MgZnO2 (space group P-4m2), -0.8% biaxial strain in the (100) plane / PBEsol / unit-cell edge length c: 4.445 angstrom / ρ: 4.315 g/cc / average nearest-neighbor distance: 1.963 angstrom / shortest Zn nearest-neighbour distance: 1.973 angstrom / longest Zn bond length in the first coordination shell: 1.974 angstrom / out-of-plane strain ε_⊥ for the (100) orientation: 0.649 %